| compound | system | method | remark | harmonic wavenumber [cm-1] |
|---|---|---|---|---|
| α-cristobalite SiO2(101) with 4.9 single silanols per nm² | band of the Si-O stretch of OH bonded to Si (mixed with the bend of OH bonded to Si; motion of the slab's own bonds; the lower in wavenumber of 2 such; one mode per cell) at the reacting site before the step O-MoOCl3* + H2S → O-MoOCl2(SH)* + HCl (earlier: MoOCl4 binds at O-H and loses Cl as HCl), 1.6 nm² cell | r2SCAN+rVV10 | such values missed their lab check in r2SCAN+rVV10; less sure, as it couples to atoms that were held | 881 |